Calculated properties

DFT-PBEsol gives a neutral Ga self-interstitial in AlGa2In3As6 in Pm (24-atom supercell, referenced to the pure elements) (remark: doubtful) a defect formation energy of 1.9 eV.

DFT-PBEsol predicts that an Al substitutional on Sn (site 2 of 2) in SnF3 in Fm-3m (substituted fraction x = 1/8) has a ΔE_sub of -2.4 eV.

DFT-r2SCAN predicts that a CrV3(110) slab in P4/mmm (8.2 Å thick layer) has an E_surf of 2.8 J m-2.

DFT (LDA) gives a Cu5Pd2Rh(100) slab in I4/mmm (5.7 Å thick layer) a work function φ of 5.2 eV.